Relaxed structures from a DFT study of these cases:
- the reaction C4H9S* → C4H9* + S* at a full inhibitor layer of butanethiol (bound by BuSH → C4H9S* + ½ H2; 7.0 per nm²) on bare Rh(111)
- the reaction C4H9S* → C4H8 + SH* at a full inhibitor layer of butanethiol (bound by BuSH → C4H9S* + ½ H2; 7.0 per nm²) on bare Rh(111)

They can include metastable forms and reference structures, such as a clean host or a free molecule. Learned potentials proposed many of the starting structures, and made any amorphous part.

A slab (C28H63Rh64S7, net moment 7.4 μB), relaxed in r2SCAN+rVV10 with the first 32 atoms held:
162
Lattice="10.7142 0 0 -5.3571 9.2788 0 0 0 30" pbc="T T F"
Rh 0 1.546 6
Rh 2.679 1.546 6
Rh 5.357 1.546 6
Rh 8.036 1.546 6
Rh -1.339 3.866 6
Rh 1.339 3.866 6
Rh 4.018 3.866 6
Rh 6.696 3.866 6
Rh -2.679 6.186 6
Rh 0 6.186 6
Rh 2.679 6.186 6
Rh 5.357 6.186 6
Rh -4.018 8.506 6
Rh -1.339 8.506 6
Rh 1.339 8.506 6
Rh 4.018 8.506 6
Rh 1.339 0.773 8.187
Rh 4.018 0.773 8.187
Rh 6.696 0.773 8.187
Rh 9.375 0.773 8.187
Rh 0 3.093 8.187
Rh 2.679 3.093 8.187
Rh 5.357 3.093 8.187
Rh 8.036 3.093 8.187
Rh -1.339 5.413 8.187
Rh 1.339 5.413 8.187
Rh 4.018 5.413 8.187
Rh 6.696 5.413 8.187
Rh -2.679 7.732 8.187
Rh 0 7.732 8.187
Rh 2.679 7.732 8.187
Rh 5.357 7.732 8.187
Rh 1.333 2.325 10.312
Rh 4.015 2.31 10.336
Rh 9.369 2.315 10.344
Rh 5.357 4.633 10.34
Rh 8.033 4.641 10.305
Rh 6.695 6.959 10.35
Rh 2.67 9.265 10.343
Rh 0.007 0.009 10.377
Rh 2.682 0.003 10.372
Rh 6.692 2.308 10.353
Rh 2.699 4.632 10.38
Rh -0.001 4.655 10.358
Rh 1.354 6.946 10.352
Rh -1.348 6.961 10.362
Rh 4.024 6.97 10.366
Rh -0.011 9.257 10.371
Rh 5.37 1.497 12.53
Rh 8.016 1.542 12.523
Rh -0.028 1.558 12.504
Rh 6.69 3.829 12.487
Rh -1.342 3.867 12.512
Rh 1.322 3.892 12.484
Rh -2.701 6.144 12.527
Rh 0.002 6.18 12.547
Rh 5.364 6.208 12.528
Rh 1.311 8.468 12.53
Rh 2.617 1.563 12.566
Rh 4.05 3.802 12.568
Rh 2.743 6.166 12.624
Rh -4.031 8.505 12.57
Rh -1.39 8.532 12.604
Rh 4.034 8.542 12.595
S 1.305 2.606 14.29
S -2.52 4.621 14.256
S 8.479 0.426 14.406
S 4.607 2.395 14.409
S 4.241 5.819 14.418
S 0.999 7.123 14.376
S -2.791 8.106 14.419
H 1.467 4.7 15.491
H 5.165 7.763 15.532
H -1.294 2.335 15.553
H 6.712 2.569 15.582
H 1.438 0.48 15.747
C 1.834 3.697 15.724
H 2.923 3.727 15.659
H -0.628 4.72 15.716
H -1.526 6.255 15.674
H -0.665 8.306 15.711
H 0.919 9.097 15.689
H 3.183 0.708 15.828
H -0.33 0.882 15.831
C 9.367 1.271 15.79
C 5.703 2.926 15.786
H 5.713 4.018 15.774
C -1.617 5.173 15.78
C 4.355 7.07 15.768
H 3.411 7.616 15.757
C 0.404 8.14 15.806
C -2.971 9.239 15.87
H 7.617 1.42 17.033
H 8.189 3.697 17.039
C -2.367 4.777 17.037
H 7.352 5.23 17.017
H 1.856 7.152 17.032
C 8.613 0.972 17.079
H 5.225 1.284 17.092
C 5.109 2.372 17.078
H 4.03 2.551 17.077
H 0.253 3.193 17.078
C 1.344 3.179 17.059
H 3.85 5.487 17.112
H 5.557 5.856 17.065
C 4.564 6.316 17.071
H 0.26 6.476 17.143
C 0.798 7.424 17.088
H -3.755 7.673 17.122
C -2.939 8.404 17.142
H 3.09 9.174 17.138
H 1.636 2.135 17.173
H -2.019 7.815 17.157
H 1.625 5.031 18.134
H 2.982 3.939 18.22
C 1.889 3.975 18.245
H -0.35 1.055 18.305
C 9.342 1.438 18.334
H -1.274 2.525 18.313
C 5.707 2.977 18.344
H 5.575 4.061 18.313
H -0.624 4.803 18.292
C -1.64 5.205 18.309
H -1.529 6.29 18.297
C 4.402 7.17 18.322
H 3.415 7.634 18.3
H 5.119 7.998 18.307
H 1.166 9.138 18.326
H 1.397 0.515 18.415
H 3.128 0.716 18.406
H 6.785 2.812 18.354
C 0.552 8.235 18.357
H -0.483 8.585 18.371
C -3.021 9.238 18.417
C 8.694 1.02 19.648
C 5.103 2.43 19.631
C 1.407 3.461 19.597
C -2.324 4.805 19.608
H 7.37 5.189 19.649
C 4.538 6.379 19.615
C 0.844 7.469 19.642
H 5.236 1.348 19.707
H 7.675 1.402 19.741
H 1.687 2.415 19.745
H 4.032 2.632 19.688
H 0.32 3.521 19.691
H 8.336 3.723 19.731
H 3.794 5.58 19.667
H 5.52 5.91 19.698
H 0.202 6.591 19.74
H 1.877 7.116 19.673
H -3.724 7.664 19.734
C -2.94 8.423 19.701
H 3.287 9.213 19.744
H -1.982 7.91 19.798
H 1.84 4.041 20.416
H 9.266 1.4 20.498
H 5.572 2.885 20.507
H -1.787 5.21 20.47
H 4.406 7.019 20.491
H 0.685 8.099 20.521
H -3.061 9.063 20.578

A slab (C24H55Rh64S7, net moment 7.6 μB), relaxed in r2SCAN+rVV10 with the first 32 atoms held:
150
Lattice="10.7142 0 0 -5.3571 9.2788 0 0 0 30" pbc="T T F"
Rh 0 1.546 6
Rh 2.679 1.546 6
Rh 5.357 1.546 6
Rh 8.036 1.546 6
Rh -1.339 3.866 6
Rh 1.339 3.866 6
Rh 4.018 3.866 6
Rh 6.696 3.866 6
Rh -2.679 6.186 6
Rh 0 6.186 6
Rh 2.679 6.186 6
Rh 5.357 6.186 6
Rh -4.018 8.506 6
Rh -1.339 8.506 6
Rh 1.339 8.506 6
Rh 4.018 8.506 6
Rh 1.339 0.773 8.187
Rh 4.018 0.773 8.187
Rh 6.696 0.773 8.187
Rh 9.375 0.773 8.187
Rh 0 3.093 8.187
Rh 2.679 3.093 8.187
Rh 5.357 3.093 8.187
Rh 8.036 3.093 8.187
Rh -1.339 5.413 8.187
Rh 1.339 5.413 8.187
Rh 4.018 5.413 8.187
Rh 6.696 5.413 8.187
Rh -2.679 7.732 8.187
Rh 0 7.732 8.187
Rh 2.679 7.732 8.187
Rh 5.357 7.732 8.187
Rh 1.338 2.325 10.314
Rh 9.367 2.311 10.34
Rh 8.027 4.641 10.305
Rh 1.334 6.951 10.311
Rh 4.009 6.974 10.342
Rh 2.666 9.273 10.34
Rh 0.009 0.007 10.37
Rh 2.681 0.016 10.376
Rh 4.014 2.341 10.384
Rh 6.69 2.308 10.363
Rh -0.008 4.644 10.352
Rh 2.693 4.632 10.375
Rh 5.354 4.637 10.363
Rh -1.355 6.962 10.356
Rh 6.691 6.957 10.356
Rh -0.02 9.271 10.364
Rh 5.388 1.486 12.534
Rh -0.016 1.552 12.494
Rh -1.342 3.845 12.503
Rh 6.697 3.813 12.498
Rh 1.322 3.886 12.49
Rh -2.695 6.13 12.53
Rh -0.017 6.162 12.521
Rh 2.673 6.177 12.48
Rh 5.344 6.232 12.514
Rh 1.3 8.466 12.509
Rh 8.032 1.513 12.558
Rh 2.63 1.58 12.581
Rh -4.027 8.497 12.579
Rh -1.389 8.529 12.594
Rh 4.041 8.514 12.574
Rh 4.089 3.862 12.929
S -2.52 4.582 14.245
S 1.358 2.626 14.315
S 1.109 7.01 14.287
S 8.539 0.288 14.412
S -2.754 8.062 14.408
S 4.665 2.18 14.497
S 4.681 5.507 14.545
H 3.577 6.254 14.836
H -0.144 0.766 15.644
H 6.807 2.156 15.611
H 1.568 4.672 15.558
H 1.681 0.593 15.711
H 9.432 2.116 15.7
H 3.046 3.715 15.653
H -0.632 4.527 15.705
H -1.413 6.127 15.68
H -0.536 8.007 15.742
H 0.982 8.93 15.689
C 9.525 1.03 15.781
C 5.844 2.615 15.846
C 1.961 3.671 15.75
C -1.585 5.054 15.775
C 0.551 7.933 15.795
H 3.412 0.446 15.947
H 5.965 3.698 15.854
C -2.876 9.158 15.886
H 8.127 3.635 17.029
C -2.353 4.702 17.034
H 7.4 5.229 17.035
H 2.122 7.086 16.986
C 1.034 7.217 17.041
C 8.968 0.492 17.09
H 7.88 0.614 17.094
H 5.218 1.018 17.147
C 5.237 2.111 17.15
C 1.547 3.121 17.096
H 0.605 6.212 17.057
H -2.396 7.47 17.12
H -4.106 7.828 17.055
C -3.115 8.295 17.118
H 3.796 8.69 17.14
H 1.899 2.093 17.187
H 4.19 2.425 17.198
H 0.456 3.079 17.165
H 3.198 3.959 18.2
H 1.789 4.978 18.158
H -0.07 1.118 18.27
C 9.556 1.172 18.32
H 9.314 2.239 18.29
C 2.104 3.94 18.26
H -0.591 4.556 18.252
C -1.564 5.053 18.293
H -1.347 6.124 18.286
C 0.671 7.949 18.329
H 1.132 8.939 18.315
H 3.345 0.301 18.45
H 7.005 2.293 18.359
C 5.96 2.611 18.394
H 5.979 3.706 18.377
H -0.41 8.122 18.353
C -2.98 9.07 18.427
H 1.63 0.582 18.456
C 9.084 0.57 19.635
C 1.668 3.407 19.62
C -2.263 4.692 19.598
H 2.175 7.01 19.58
C 1.101 7.215 19.592
H -4.087 7.658 19.646
H 7.999 0.649 19.749
C 5.327 2.133 19.694
H 0.578 3.408 19.715
H 8.315 3.613 19.699
H 7.465 5.155 19.661
H 0.584 6.259 19.695
H -2.337 7.468 19.75
C -3.139 8.204 19.668
H 3.986 8.788 19.693
H 5.318 1.042 19.756
H 2.005 2.38 19.773
H 4.294 2.475 19.777
H 2.072 4.015 20.433
H 9.545 1.072 20.488
H -1.681 5.033 20.458
H 0.887 7.808 20.485
H 5.874 2.51 20.562
H -3.125 8.811 20.577
